beta-CSi, N_i defect, net charge: +1, number of unpaired electrons: 2 by HSE06 (partly with r2SCAN force constants) + T-matrix (remark: not checked against measurements; the defect's scattering is probably a little low; a charged defect's resonance can depend on the cell's size; leaves out scattering by the defect's spin or reorientation; from a small supercell, whose images affect the defect strongly) => lowest resonant phonon-scattering frequency, sharp or broad, from the scattering phase shifts 6.2 THz
corundum-type Ga2O3, Si_i defect, defect charge of +4 by PBEsol (partly with r2SCAN force constants) + T-matrix (remark: not checked against measurements; the defect's scattering is probably a little low; a charged defect's resonance can depend on the cell's size) => lowest resonant phonon-scattering frequency, sharp or broad, from the scattering phase shifts 3.1 THz